Compound & System & Method & Remark & Mo-H bond distance [Å] & Mo-O bond distance [Å] & min. Mo-Mo bond distance [Å] & Longest Mo–Mo bond length [Å] \\
\hline
Mo(110), with half a layer of O in threefold hollows (2×1) & surface Mo atom (bonded to H, O and 10 Mo; 1.2 Å below the adsorbate-free surface's top heavy atom) beside reacted H2S (split into SH (on Mo) and H (on Mo)), coverage 0.89 per nm² & r2SCAN+rVV10 & other products may be lower & 1.97 & 2.03 & 2.60 & 3.20 \\